Calculated properties

PtVSe4 (Cm); DFT-HSE06; calculated minimum direct energy gap 1.14 eV
K₃Sb₄O₁₃B (No. 2); DFT-HSE06; calculated minimum direct energy gap 4.07 eV; bandgap calculated with spin–orbit coupling (SOC) 3.97 eV; calculated Eg^dir (with SOC) 4.08 eV
Fe₂Ba₃TeO₉ (No. 186); r2SCAN+U; calculated minimum direct energy gap 2.84 eV; bandgap calculated with spin–orbit coupling (SOC) 2.83 eV
MgCaSrSbAs (No. 36); r2SCAN+rVV10; calculated minimum direct energy gap 1.38 eV; bandgap calculated with spin–orbit coupling (SOC) 1.19 eV